Calculated properties

BN (F$\bar{4}$3m), silicon replacing boron paired with a vacancy on the boron sublattice (SiB–VB)
functional: r²SCAN
remark: v_B(-3) may not be converged
association energy (Si$_\text{B}^{•}$ + V$_\text{B}$′′′ -> (Si$_\text{B}$-V$_\text{B}$)′′, isolated defects minus complex): 2.58 eV

CdSb$_2$(110) surface (Pna2$_1$), Cd-terminated, with CdSb$_2$ beneath, from the bulk band edges
functional: HSE06
ionisation energy: 4.73 eV

CuAs$_2$(100) surface (P2$_1$/c), Cu-terminated, with As beneath, from the bulk band edges
functional: HSE06
ionisation energy: 4.54 eV

monoclinic ZrO2 (P21/c), Cl on O's site next to F on O's site
functional: r²SCAN
remark: the host may rearrange around Cl_O(+3)
association energy (Cl$_\text{O}^{•••}$ + F$_\text{O}^{•}$ -> (Cl$_\text{O}$-F$_\text{O}$)$^{••••}$, isolated defects minus complex): -0.44 eV

BaSr2GaO4F (I4/mcm), Sr vacancy, in the growth that favours it most
functional: r²SCAN with HSE06 band edges
remark: further charges may be stable
defect formation energy E^f for a mid-gap Fermi level: -0.11 eV

triclinic NiBiO$_3$, single Bi ↔ Ni site swap, charge: 0
functional: r²SCAN+U
antisite pair formation energy (nearby sites): 1.90 eV

SrP$_2$O$_6$(001) surface (P2$_1$/c), Sr-terminated, with O beneath, from the bulk band edges
functional: r²SCAN
ionisation energy: 5.73 eV

ZrLu$_2$O$_5$ (Cmcm), chlorine replacing oxygen (ClO), site 8f at 0 0.05 0.62
functional: r²SCAN with HSE06 band edges
(+/0) thermodynamic transition level above the valence band edge: 4.55 eV
(+/0) thermodynamic transition level below the conduction band edge: 1.25 eV
(0/-) thermodynamic transition level above the valence band edge: 5.15 eV
(0/-) thermodynamic transition level below the conduction band edge: 0.65 eV

InScS$_2$ (R$\bar{3}$m), indium self-interstitial (In$_\text{i}$)
functional: r²SCAN with HSE06 band edges
(+/-) thermodynamic transition level above the valence band edge: 0.60 eV
(+/-) thermodynamic transition level below the conduction band edge: 0.23 eV

scheelite-type MoBaO$_4$(101) surface, Ba-terminated, with O beneath, from the bulk band edges
functional: r²SCAN
EA: 1.41 eV

Bi$_4$Sb$_2$S$_9$(11$\bar{2}$) surface (C2/c), terminated by 3 S, with 3 S and Bi$_4$Sb$_2$ beneath, from the bulk band edges
functional: HSE06
EA: 3.66 eV

Al$_2$CaO$_4$ (P2$_1$/c), interstitial hydrogen (H$_\text{i}$)
functional: r²SCAN with HSE06 band edges
(+/-) thermodynamic transition level above the valence band edge: 4.34 eV
(+/-) thermodynamic transition level below the conduction band edge: 1.92 eV

ZnCaBaP$_2$(010) surface (Cmc2$_1$), Ba-terminated, with P beneath
functional: r²SCAN+rVV10
offset of occupied surface levels above the VB edge: 0.12 eV
tensile surface stress τ averaged over in-plane directions: 0.7 N/m

Ta$_2$V$_{0.75}$Ni$_{0.25}$O$_6$ (P4$_2$/mnm), random solid solution
functional: r²SCAN+U
mean nearest-neighbour V–O distance: 2.12 Å
mean nearest-neighbour Ni–O distance: 2.09 Å

Sc$_2$MgS$_4$ thiospinel, lithium replacing magnesium (LiMg), in the growth that favours it most
functional: r²SCAN with HSE06 band edges
formation energy at the VBM for charge state -1: 1.53 eV

ordered Hf$_{0.5}$Zr$_{0.5}$O$_2$ (Pc), fluorine replacing oxygen paired with tantalum replacing hafnium (FO–TaHf), an ordered alloy
functional: PBE0
(2+/+) thermodynamic transition level above the valence band edge: 4.82 eV
(+/2-) thermodynamic transition level above the valence band edge: 5.29 eV

ClI3Th (C2/m)
functional: HSE06
theoretical monolayer band gap: 3.59 eV

Li2CaGeO4 (I-42m), N on O's site, in the growth that favours it most
functional: r²SCAN with HSE06 band edges
formation energy at the VBM for charge state +1: 1.40 eV
formation energy at the VBM for charge state 0: 2.85 eV
formation energy at the VBM for charge state -1: 5.68 eV

beta-Ga2O3 (C2/m), S on O's site next to interstitial O
functional: HSE06
remark: S_O–O_i(+4) can rearrange into a lower defect; S_O–O_i(+4) may not be converged; the host may rearrange around S_O–O_i(+4); shallow levels aren't counted
maximum stable defect charge q: 4 e

Ti3AlN (Pm-3m)
functional: r²SCAN
formation energy: -1.03 eV/atom

antifluorite SnMg$_2$, scandium replacing magnesium (ScMg), in the growth that favours it most
functional: r²SCAN with HSE06 band edges
formation energy at the VBM for charge state +1: 0.35 eV
formation energy at the VBM for charge state 0: 0.48 eV

ordered CuIn$_{0.5}$Ga$_{0.5}$Te$_2$(101) surface (I$\bar{4}$2m), terminated by a half layer of In, with Te beneath, from the bulk band edges
functional: HSE06
EA: 4.39 eV

zircon VGdO$_4$, neutral vacancy on the oxygen sublattice (v$_\text{O}$), O-rich
functional: r²SCAN
energy of formation: 5.68 eV

HfBa$_4$O$_6$(10$\bar{1}$1) surface (R$\bar{3}$c), O-terminated, with 2 Ba beneath, from the bulk band edges
functional: HSE06
EA: -0.66 eV